Co3Ag2Ir (space group P2/m, No. 10) was studied in r2SCAN, where its avg. 1NN shell distance (Co site) equals 2.647 Å.